Simulation summary

Crystal  Symmetry  Case  measured  Theory  Remark  Result
ordered Sb$_{2}$Se$_{1.5}$Te$_{1.5}$ (010) surface  C2/m  thickness t = 4.1 Å  bulk Sb2Se1.5Te1.5 (alloy): optical gap 0.09 eV (optical properties)  r2SCAN  -  calculated band gap 1.61 eV
La4Ti3O12  R-3  neutral Ti-on-La antisite (9-fold site), 38-atom cell  -  PBE  -  mean outward shift of the defect site's first shell of neighbours -0.123 Å; largest shift of a host atom 0.372 Å
WZ InP (10$\bar{1}$0) surface  -  thickness t = 7.2 Å  -  PBEsol  -  mean distance to the nearest neighbour 2.491 Å; distance between the film's outermost nuclei 5.373 Å; shortest distance between two atoms 2.453 Å
YPdAl  P31m  lithium substitutional on palladium (LiPd) (9-fold site), 1/9 substitution  -  PBEsol  -  density of states within about 0.4 eV of the Fermi level 0.679 states/eV per atom
ordered CdSn$_{0.5}$Ge$_{0.5}$O$_{3}$  R3  indium substitutional on germanium (InGe), 1/4 substitution  -  PBE+D3(BJ)  doubtful: it includes the strain energy of another functional's geometry  substitution energy 1.77 eV
BiAs$_{2}$Sb$_{3}$Se$_{4}$Te$_{5}$  -  2D sheet  -  LDA  doubtful  ionization potential 4.98 eV
W2Mo2S5Te3  Cm  -  -  PBE+D3(BJ)  -  hole mass (harmonic mean over directions) 1.207 m_e
ordered In$_{0.5}$Ga$_{0.5}$S$_{0.5}$Se$_{0.5}$  P$\bar{6}$m2  -  -  PBE0  -  calculated widest gap near the Fermi level 2.228 eV; calculated gap between filled and empty levels 2.228 eV
CdGeAs2  -  (110) film, about 8 Å thick (on the ordered crystal's own axes), with P for the outermost As  -  r2SCAN  -  ionization potential 5.33 eV
CuGaO2  Pna21  neutral O vacancy (site 2 of 2), 32-atom cell, from the pure elements  -  PBE+D3(BJ)  doubtful: it includes the strain energy of another functional's geometry  defect formation energy 2.12 eV
BeZn$_{4}$Se$_{5}$ (100) surface  I$\bar{4}$m2  thickness t = 7.9 Å  -  PBE  -  calculated band gap 2.00 eV
ordered Ge$_{0.8}$Si$_{0.2}$ (100) surface  C2/m  11.4 Å thick hydrogen-passivated film  -  LDA  doubtful: the cell's symmetry or starting geometry may have kept it from a lower structure  surface energy relative to the bulk and H2 molecules 0.335 J/m²